- diffusion of the Al self-interstitial along the Σ11 (113)[1-10] symmetric tilt grain boundary in L12 Al3Sc: DFT (PBEsol) (remark: not checked against measurements) segregation energy relative to the same defect in bulk Al$_{3}$Sc (negative = favourable) -1.48 eV